Computed values

- elemental tin (Sn) (space group Fm-3m): SevenNet-0 (machine-learned potential) energy relative to the diamond structure 21.53 meV/atom
- Si (space group I4/mmm), started as Immm: MACE-MPA-0 (machine-learned potential) energy relative to the diamond structure 464.8 meV/atom